DFT results

Compound & Symmetry & Functional & Remark & Result & observed \\
\hline
AlAsCdGe$_{3}$SSi$_{3}$ & #160 & Boltzmann equation in r2SCAN & - & share of the lattice thermal conductivity that is tunnelling between modes at 300 K by the Boltzmann equation in r2SCAN 1.32 %; mean width of the phonons, as a share of their frequency, at 300 K by the Boltzmann equation in r2SCAN 0.68 % & - \\
Sb$_{3}$ScTe$_{6}$ & #166 & Boltzmann equation in r2SCAN+rVV10 & relaxed again to a volume 8% larger than its try's & share of the lattice thermal conductivity that is tunnelling between modes at 300 K by the Boltzmann equation in r2SCAN 13.90 %; ratio of the best direction's lattice thermal conductivity to the worst's at 300 K by the Boltzmann equation in r2SCAN 2.99; lattice thermal conductivity in r2SCAN with dispersion forces at 300 K in the worst direction 0.63 W/(m K); mean width of the phonons, as a share of their frequency, in r2SCAN with dispersion forces at 300 K 2.6 %; mean lattice thermal conductivity at 300 K by the Boltzmann equation in r2SCAN 1.47 W/(m K) & - \\
Ga$_{2}$KTe$_{3}$Tl & #12 & Boltzmann equation in r2SCAN+rVV10 & - & share of the lattice thermal conductivity that is tunnelling between modes at 300 K by the Boltzmann equation in r2SCAN 25.98 %; ratio of the best direction's lattice thermal conductivity to the worst's at 300 K by the Boltzmann equation in r2SCAN 1.76; lattice thermal conductivity in its worst direction at 300 K by the Boltzmann equation in r2SCAN 0.40 W/(m K); mean width of the phonons, as a share of their frequency, at 300 K by the Boltzmann equation in r2SCAN 5.31 %; mean lattice thermal conductivity in r2SCAN with dispersion forces at 300 K 0.53 W/(m K) & - \\
LiGaGe2Si5As2 & P21/m & Boltzmann equation in r2SCAN+rVV10 & - & share of the lattice thermal conductivity that is tunnelling between modes at 300 K by the Boltzmann equation in r2SCAN 8.99 %; ratio of the lattice thermal conductivity in r2SCAN with dispersion forces at 300 K in the best direction to that in the worst 6.8; lattice thermal conductivity in r2SCAN with dispersion forces at 300 K in the worst direction 0.76 W/(m K); mean width of the phonons, as a share of their frequency, in r2SCAN with dispersion forces at 300 K 3.2 %; mean lattice thermal conductivity at 300 K by the Boltzmann equation in r2SCAN 3.41 W/(m K) & - \\
BeAlAsTe & Pmn21 & Boltzmann equation in r2SCAN & - & share of the lattice thermal conductivity that is tunnelling between modes at 300 K by the Boltzmann equation in r2SCAN 0.10 %; ratio of the best direction's lattice thermal conductivity to the worst's at 300 K by the Boltzmann equation in r2SCAN 1.22; lattice thermal conductivity in its worst direction at 300 K by the Boltzmann equation in r2SCAN 40.41 W/(m K); mean width of the phonons, as a share of their frequency, at 300 K by the Boltzmann equation in r2SCAN 0.35 %; mean lattice thermal conductivity in r2SCAN at 300 K 44.0 W/(m K) & - \\
InLiPtTi & #216 & Boltzmann equation in r2SCAN & - & share of the lattice thermal conductivity that is tunnelling between modes at 300 K by the Boltzmann equation in r2SCAN 7.77 %; mean width of the phonons, as a share of their frequency, at 300 K by the Boltzmann equation in r2SCAN 2.85 % & - \\
niobium trisulphide-I & #2 & Boltzmann equation in r2SCAN+rVV10 & - & share of the lattice thermal conductivity that is tunnelling between modes at 300 K by the Boltzmann equation in r2SCAN 1.39 %; ratio of the best direction's lattice thermal conductivity to the worst's at 300 K by the Boltzmann equation in r2SCAN 13.04; lattice thermal conductivity in r2SCAN with dispersion forces at 300 K in the worst direction 1.63 W/(m K); mean width of the phonons, as a share of their frequency, in r2SCAN with dispersion forces at 300 K 0.8 %; mean lattice thermal conductivity at 300 K by the Boltzmann equation in r2SCAN 12.56 W/(m K) & - \\
lutetium sesquioxide & #60 & Boltzmann equation in r2SCAN & - & share of the lattice thermal conductivity that is tunnelling between modes at 300 K by the Boltzmann equation in r2SCAN 4.47 %; ratio of the best direction's lattice thermal conductivity to the worst's at 300 K by the Boltzmann equation in r2SCAN 1.12; lattice thermal conductivity in its worst direction at 300 K by the Boltzmann equation in r2SCAN 9.23 W/(m K); mean width of the phonons, as a share of their frequency, at 300 K by the Boltzmann equation in r2SCAN 1.99 %; mean lattice thermal conductivity in r2SCAN at 300 K 9.6 W/(m K) & Lu2O3 (bixbyite): thermal conductivity 12.2 W/(m K) (undoped) \\